First-principles data

InGaAlP3 (Cc) was studied in DFT-PBEsol, where its energy of formation equals -0.4 eV per atom. Within PET-OMat-S (machine-learned potential), Co4Ni (Immm) (+2.4% (100) biaxial strain, out-of-plane dimension fixed) is found to have a lowest optical phonon at the zone centre (negative if imaginary) of 105.8 cm⁻¹. Within OFR2, CaAu2Sn2 (I4/mmm) is found to have a volume of 24 Å³ per atom. TaRhPtMn (I-4m2) was studied in DFT-PBEsol, where its longitudinal speed of sound in a polycrystal equals 5.072 km/s, its transverse speed of sound in a polycrystal equals 2.794 km/s and its elastic Debye temperature equals 381.4 K.